Calculated properties

We ran PBEsol on BaTi2N3 [Immm] and found that its compression modulus is 175 GPa.
We ran r2SCAN on Cu2ScYSi2 [Imm2] and found that its avg. distance from Sc to its 12 NNs is 2.957 angstrom.